Computed values

bcc Mo symmetric tilt Σ9 (221)/[1-10] GB with Au solute, on the most open Mo site of the GB, 1 solute/0.89 nm² by r2SCAN (remark: this method missed its lab check) → impurity segregation energy with respect to the substitutional position in bulk Mo (negative = attractive) -1.11 eV